Compound & Functional & Hole barrier from the first layer into the second [eV] & Theoretical first layer's gap [eV] & Theoretical second layer's gap [eV] \\
\hline
AgNbO$_{3}$/NaSbO$_{3}$ heterojunction, pseudomorphic on PbTiO$_{3}$(001) & a dielectric-dependent hybrid+SOC & 1.41 & 2.32 & 3.07 \\